| Formula | System | Method | Remark | ¹⁷O QCC (C_Q) [MHz] | Quadrupolar asymmetry |
|---|---|---|---|---|---|
| a-InGaZnO4 model prepared by cooling at 270 K/ps | O atom (bonded to 2 In and 1 Ga; 3.62 Å from the defect) at an O vacancy holding one H (charge -1; as H on metal; the missing O was bonded to 2 In and 2 Ga; nearest metals Ga at 1.8 Å, Ga at 2.3 Å, In at 2.5 Å, Zn at 3.4 Å and In at 3.5 Å) | r2SCAN | such values missed their lab check; a learned potential made the glass; the structure isn't a minimum in HSE06; it may ionize in a larger cell; metals trap two of the electrons, and in HSE06 such forms are almost never as stable as charge +1; includes a lasting rearrangement of the glass | 4.82 | 0.25 |